Crystal  Symmetry  System  Theory  Remark  Result  experiment
D022 TaAl3  -  Ir substituting for Ta (Ir_Ta), substituted fraction x = 1/9  HSE06  -  DOS near E_F (about ±0.4 eV) 0.146 states/eV per atom  -
trigonal Ga3P2As  P3m1  In substituting for Ga (In_Ga) (site 2 of 6), substituted fraction x = 1/24  HSE06  -  theoretical max. energy gap near E_F 1.729 eV; theoretical energy gap between occupied and unoccupied states 1.729 eV  -
orthorhombic In6P2As3Sb  Pmm2  neutral In monovacancy (V_In) (site 4 of 4), 24-atom cell, chemical potentials of the pure elements  HSE06  doubtful: it includes the strain energy of another functional's geometry  energy of formation 3.45 eV  -
triclinic InHS  P-1  Cl substituting for S (Cl_S), substituted fraction x = 1/8  PET-OMat-S+D3(BJ) (machine-learned potential)  -  ΔE_sub 0.06 eV  -
tetragonal Zr2Pt3PdSi4  P-4m2  neutral Si self-interstitial (Si_i), simulation box of 40 atoms  vdW-DF3-opt2  -  DOS near E_F (about ±0.4 eV) 0.440 states/eV per atom  -
monoclinic Rb2NaInI4  P2/m  S substituting for I (S_I) (next to 2 In, 1 Na and 3 Rb), substituted fraction x = 1/16  PBEsol  -  net spin magnetisation per cell 1 μB; maximum atom-resolved spin moment 0.193 μB  -
A15 Mo3Pt  Pm-3n  -  EAM (force field)  -  polycrystalline longitudinal sound velocity 5.667 km/s; S-wave velocity of the polycrystalline material 2.912 km/s; Θ_D (elastic) 385.0 K  -
rhombohedral Co3Ga2Al2  R-3m  -  HSE06  doubtful: it includes the strain energy of another functional's geometry  E_f -0.18 eV atom⁻¹  -
monoclinic Mg3Rh2Zn4  C2/m  (1 0 0) surface plane, film 12.5 angstroms in thickness  SevenNet-l3i5 (machine-learned potential)  -  γ_surf 1.14 J m⁻²  -
orthorhombic SrSn4  Cmcm  (1 1 0) surface plane, film 18.3 angstroms in thickness  r2SCAN+SOC  -  electron work function 3.33 eV  -
monoclinic GaAlBAs3  Cm  (0 1 0) surface plane, film 9.4 angstroms in thickness  PBEsol  -  valence band maximum below the vacuum level 5.08 eV  -
tetragonal Mn2Al  I4/mmm  Co substituting for Mn (Co_Mn), substituted fraction x = 1/18  r2SCAN+rVV10  -  DOS near E_F (about ±0.4 eV) 0.804 states/eV per atom  -
orthorhombic Ti3B3N  Cmcm  -  LDA  doubtful: it includes the strain energy of another functional's geometry  E_f -1.41 eV atom⁻¹  -
Na3As-type Na3P  -  (10-10) surface plane, film 4.3 angstroms in thickness  LDA  doubtful: the gap is so narrow that the bands may be crossed or inverted  theoretical E_g^dir 0.038 eV  -
Sb2S3  P21/m  -  r2SCAN+D3(BJ)  -  average interlayer distance d 5.540 Å  -
zircon-type LuVO4  -  Ag substituting for Lu (Ag_Lu), substituted fraction x = 1/6  HSE06  -  theoretical max. energy gap near E_F 2.552 eV; theoretical energy gap between occupied and unoccupied states 0.000 eV; net spin magnetisation per cell 2 μB; maximum atom-resolved spin moment 0.624 μB  undoped LuVO4 (I41/amd): band gap = 3.8 eV (single crystal)
CaZn2Ga3  P6/mmm  In substituting for Zn, 1 in 12  HISS  -  DOS near E_F (about ±0.4 eV) 0.290 states/eV per atom  -
D022 VNi3  -  -  TM  -  theoretical band gap 0.00 eV  -
MnCoGa  I4mm  -  PET-OMat-S (machine-learned potential)  without LO-TO splitting  highest optical phonon frequency at Γ 257 1/cm  -
orthorhombic Ta5Pt  Cmmm  (0 1 0) surface plane, film 20.2 angstroms in thickness  MACE-MPA-0 (machine-learned potential)  -  γ_surf 2.75 J m⁻²  -
tetragonal Fe2CoGe  P4/mmm  neutral Fe monovacancy (V_Fe), 32-atom cell, chemical potentials of the pure elements  PBEsol  -  energy of formation 1.18 eV  -
orthorhombic RhPt5In2  Pbam  -  r²SCAN  -  DOS near E_F (about ±0.4 eV) 0.743 states/eV per atom  -
tetragonal CaSc2In3  P4/mmm  (1 0 1) surface plane, film 13.6 angstroms in thickness  HSE06  doubtful: it includes the strain energy of another functional's geometry  γ_surf 0.97 J m⁻²  -
tetragonal TiNb2Ga4  I4/mmm  (1 0 1) surface plane, film 8.4 angstroms in thickness  r2SCAN+SOC  -  DOS near E_F (about ±0.2 eV) 0.582 states/eV per atom  -
Hf5C4N  C2/m  Ti substituting for Hf (site 1 of 3), 1 in 15  r2SCAN+D3(BJ)  -  ΔE_sub 0.59 eV  -
rock-salt NbC  Fm-3m  N substituting for C (N_C), with 25% nitrogen  PBEsol  -  lattice parameter along the a axis 4.430 Å; mean distance between the dopant and its 6 nearest neighbours 2.215 Å; relative change in mean atomic volume -1.210 %  -
cubic CaWF6  Fm-3m  -  PET-MAD-S 1.6 (machine-learned potential)  -  Hill shear modulus 22.87 GPa; aggregate Young's modulus Y (VRH) 61.24 GPa; elastic tensor component C11 169.5 GPa; elastic tensor component C12 10.07 GPa; elastic tensor component C44 6.35 GPa; Poisson's ratio (Voigt–Reuss–Hill average) 0.339  -
Mn2HfWO8  Cmmm  (010) surface, 7.0 Å film  HSEsol  not the ground state  valence band maximum below the vacuum level 7.95 eV  -
monoclinic KRbSnI6  Pc  -  HSE06@PBE  -  theoretical band gap 1.51 eV  -
hexagonal NbS2  P-6m2  As substituting for S (As_S) (site 3 of 4), substituted fraction x = 1/24  HSE06+D3(BJ)  doubtful: the cells may differ in a second way, such as a distortion that only some of them made, so their differences needn't come from the stated change  ΔE_sub 1.98 eV  -
ilmenite MgTiO3  -  Pd substituting for Mg (Pd_Mg), substituted fraction x = 1/8  HISS  -  theoretical max. energy gap near E_F 3.997 eV; theoretical energy gap between occupied and unoccupied states 3.997 eV; net spin magnetisation per cell 2 μB; maximum atom-resolved spin moment 1.461 μB  undoped MgTiO3 (R-3): band gap = 3.7 eV (298 K)
trigonal CaMg5As4  P-3m1  -  PBEsol  -  elastic tensor component C13 28.40 GPa; elastic tensor component C33 90.60 GPa; elastic tensor component C44 32.37 GPa; Poisson's ratio (Voigt–Reuss–Hill average) 0.263; polycrystalline longitudinal sound velocity 5.234 km/s; S-wave velocity of the polycrystalline material 2.967 km/s  -